tin(IV) sulfide (space group #227), at 1 GPa by PBEsol → average electron effective mass 0.38 m0
kesterite-type copper zinc tin sulfide by r²SCAN0 → calculated minimum direct band gap 2.354 eV
V2LiNaS4 (space group #164) by r²SCAN+D3(BJ) (remark: doubtful) → one-third of the trace of the high-frequency dielectric tensor 14.98, long-wavelength index of refraction (isotropic average) 3.870
Al2Ru3Mn (space group #123) by PBEsol (remark: not the ground state; doubtful) → magnetocrystalline anisotropy per atom (positive favours an easy axis over an easy plane) 0.000 meV/atom, magnetocrystalline anisotropy constant K (K > 0 for an easy axis) 0.006 MJ/m³
In2CuAg2Ni (space group #156), -4.5% biaxial strain in the (0001) plane by OFR2 → density of states N(E) averaged over approximately E_F ± 0.2 eV 0.314 states/eV per atom
InRh6Ir (space group #123) by PBEsol (remark: doubtful: the average over energy may be far from the value at the Fermi level itself, and can even change the other way) → density of states N(E) averaged over approximately E_F ± 0.2 eV 0.874 states/eV per atom
LiNaK4B2P4 (space group #8), at 3 GPa by PBEsol → directional harmonic mean hole mass ⟨1/m_h*⟩⁻¹ 0.985 m0, median energy of optical excitations 4.049 eV
Au4Ti (space group #87) by PBEsol → atomic volume 16.5 Å^3/atom